Simulation summary

- (11-20) ordered Sn2.5Ge0.5C2 surface in #160, film thickness 7.5 Å: PBEsol surface energy γ 1.2 J m-2
- NiCu4 in C2/m: PET-OMat-S (machine-learned potential) bulk modulus B 156 GPa
- ordered InSe0.5S0.5 in #160, nanosheet, number of layers: 1: PET-MAD-S 1.6+D3(BJ) (machine-learned potential) cleaving energy 0.3 J m-2
- (100) In2AlSb2As surface in #44, film thickness 6.6 Å: PBEsol surface energy γ 0.5 J m-2
- (11-20) ordered ZnS0.5Se0.5 surface in #160, film thickness 3.9 Å: PBE IP 5.9 eV
- (11-20) alpha-nickel sulphide surface in #194, film thickness 3.4 Å: r2SCAN surface energy γ 0.2 J m-2
- HfZrS3Te in Cm: PET-MAD-S 1.6 (machine-learned potential) (remark: doubtful: it includes the strain energy of another functional's geometry) heat of formation -1.6 eV atom⁻¹
- (10-10) ordered Hg0.5Zn0.5Se surface in #186, film thickness 7.3 Å: PBE average nearest-neighbour interatomic distance 2.484 Å, vertical distance between the film's topmost and bottommost nuclei 6.953 Å, minimum atomic pair distance r_min 2.344 Å